Within harmonic transition-state theory on RPBE//rev-vdW-DF2, CH3C(CH)O* → CH3CCH* + O* on Ni/Si-terminated NiSi(111) is found to have a log10 k_f(200 °C) in s⁻¹ of -1.1, a log10 k_f(300 °C) in s⁻¹ of 1.2, a log10 k_f(400 °C) in s⁻¹ of 2.8 and a 300 °C reverse rate constant per site at unit coverages, log10(k/s⁻¹) of -4.5.
Within r²SCAN-D4//PBE0-D3(BJ), the gas-phase reaction Mg(NEt2)2 → MgH(NEt2) + EtN=CHMe (remark: not checked against measurements; the saddle lies below the separated products) is found to have a single-step enthalpy barrier at 298 K of 110.4 kJ/mol.
Within PBE0-D3(BJ)//ωB97X-D3(BJ), bond scission in a free HNiPr2 molecule to form CH3CHNHCH(CH3)2 and CH3 (parent molecule: diisopropylamine) (remark: not checked against measurements) is found to have a bond cleavage energy at 0 K of 3.25 eV.
A Hf atom (in Cl3Hf; bonded to 3 Cl, and to 2 O of the surface) of the adsorbed product of the step O-H* + HfCl4 → O-HfCl3* + HCl on AlN (10-10) face with all top aluminum sites singly occupied by OH and all top nitrogen sites singly occupied by hydrogen (surface coverage 1.08 nm⁻²) was studied in PBEsol ΔSCF on r²SCAN+rVV10 geometries (remark: its lab check passed, but had no case like this; the surface is metastable, as it has a lower form; its calibration, in a metal, may not carry over; the product may have lower forms; less sure for a transition metal in a compound), where its Hf 4f7/2 core ionization energy (relative to the vacuum level of the surface with no adsorbate, calibrated using one experimental peak) equals 21.28 eV.
a two-atom system of uncharged Li and K in free space (energetically most favorable electronic state identified) was studied in scalar-relativistic r²SCAN, where its energy of the highest occupied orbital at an internuclear distance of 0.25 Å equals -3.07 eV, its energy of the highest occupied orbital at an internuclear distance of 0.3 Å equals -3.00 eV, its energy of the highest occupied orbital at an internuclear distance of 0.35 Å equals -2.96 eV, its energy of the highest occupied orbital at an internuclear distance of 0.4 Å equals -2.96 eV, its energy of the highest occupied orbital at an internuclear distance of 0.45 Å equals -2.98 eV and its energy of the highest occupied orbital at an internuclear distance of 0.5 Å equals -3.05 eV.
Within r2SCAN meta-GGA, a Zn atom (bonded to 4 O; 2.57 Å from the defect) at interstitial H (charge -1; as a hydroxyl; nearest metals In at 2.3 Å, Zn at 2.4 Å, Zn at 2.5 Å, Zn at 2.5 Å and Zn at 2.6 Å) in amorphous In-Zn-O with In:Zn = 1:5 (remark: not checked against measurements; a learned potential made the glass; metals trap two of the electrons, and in HSE06 such forms are almost never as stable as charge +1; without the cell's charged background, about 0.2 eV higher per unit of positive charge; with the core hole its sign may differ) is found to have a Zn 1s BE shift (initial state only) vs. mean Zn BE of the defect-free film of 0.26 eV and a Zn 1s binding energy shift in the initial-state approximation, relative to the same atom without the defect of 0.10 eV.
Within HISS, V_O defect in amorphous Ga2O3 (mean of the samples) (remark: a learned potential made the glass; not checked against measurements) is found to have an activation energy for long-range migration out of the deepest trap site, charge +2 of 1.99 eV.
Within ωB97M-V/SMD//B3LYP-D4, the intermediate in the aqueous cleavage of the Si-O bond of Si(OH)2-O in the ring Si(OH)2O(SiH2O)4 (a cluster model of SiO2) by F⁻ (3 further explicit waters, etchant at 1 mol/L, associative path; at this point: adduct) is found to have a Wiberg bond index of the Si–O bond to the leaving group of 0.53, a partial charge on the central Si from IAO population analysis of 1.90 e, a partial charge on the leaving oxygen from intrinsic atomic orbital analysis of -1.01 e and a Si-F Wiberg bond order (new bond) of 0.46.